Calculated properties

MgScTiS4 (space group Imma), Hf substituting for Ti, 1 in 4 / PBEsol+DMFT / largest lasting moment of a d shell in the paramagnet 1.124 μB / largest instantaneous moment of a d shell 1.665 μB